{"formula": "tetragonal Ir8W(001) surface", "sg": "I4/mmm", "case": "t_film = 7.7 Å", "xc": "HISS", "electron work function [eV]": 5.62}
{"formula": "tetragonal AsLaORh(100) surface", "sg": "P4/nmm", "case": "t_film = 4.1 Å", "xc": "PBEsol", "electron work function [eV]": 4.35}